Calculations on trigonal Tl3Mn2GeCl9 (space group P-3m1) with r2SCAN+U+rVV10 shifted to the HSE06 gap yield a refractive index in the long-wavelength limit of 2.07, a high-frequency relative permittivity of 4.27, a real part of the complex refractive index at 589 nm of 2.14, an optical birefringence (λ → ∞) of 0.001, a Δn(589 nm) of 0.003 and an Abbe's number of 19.